Calculated properties

According to r2SCAN, the (001) facet of LiBa<sub>3</sub>Ru<sub>2</sub>O<sub>9</sub> [Cmcm] (outermost layer a half-occupied layer of Li, subsurface BaO<sub>3</sub>) has a tensile surface stress averaged over directions of 0.0 N/m.
At the r2SCAN level, the (10-10) surface of Sr6Pd2Au [P-31m] (ending in half a plane of Sr2Au over Sr2Pd) shows a tensile surface stress averaged over directions of 0.1 N/m.
According to r2SCAN, the (20-1) facet of α-P<sub>3</sub>N<sub>5</sub> [C2/c] (outermost layer a half-occupied layer of P, subsurface P and N) has a tensile surface stress averaged over directions of -0.4 N/m.
At the r2SCAN level, the (210) facet of FeB-type YbCu (outermost layer Cu, subsurface Yb) shows a tensile surface stress averaged over directions of 0.3 N/m.